Simulation summary

formula, space group, system, method, remark, highest-frequency Γ mode without LO–TO splitting [cm^-1]
hexagonal Ca3BAsO3, P63/mmc, -, PBEsol, without LO-TO splitting, 1286
Na2MgSiSe4, I-42m, on the lattice of Na2CdSiSe4, PBEsol, without LO-TO splitting, 405
RbHgAlF6, P312, on the lattice of RbHgGaF6, SevenNet-0 (machine-learned potential), without LO-TO splitting, 516
monoclinic Ga3Al2As4Sb, Cm, -, PBEsol, without LO-TO splitting, 357